Simulation summary

Q: What does r2SCAN+rVV10 give for monoclinic Ta2Te5 in P2_1/m, No. 11?
A: The average volume per atom is 27.7 Å3/atom.

Q: What does r2SCANh give for triclinic SbI2Cl in P-1, No. 2?
A: The average volume per atom is 43.7 Å3/atom.